Calculations on trigonal CaInAlF6 [P312] with rMS-RPBEl yield a volume per atom of 19 A^3/atom.